[r2SCAN] amorphous InGaZnO4 (cooled at 3 K/ps), In atom (with a share of the trapped electrons; neighbours O at 2.22, 2.28, 2.29 and 2.44 Å; nearest metal Zn at 2.57 Å; 2.66 Å from the defect) at interstitial H (charge -1; as a hydroxyl; nearest metals Ga at 2.4 Å, In at 2.4 Å, Zn at 2.4 Å, In at 2.7 Å and Ga at 3.4 Å) (remark: not checked against measurements; a learned potential made the glass; metals trap two of the electrons, and in HSE06 such forms are almost never as stable as charge +1; includes a lasting rearrangement of the glass; without the cell's charged background, about 0.2 eV higher per unit of positive charge; with the core hole its sign may differ): initial-state ΔBE(In 1s) vs. the In mean in the defect-free film = 0.46 eV, defect-induced initial-state shift in the In 1s binding energy of the same atom = -0.04 eV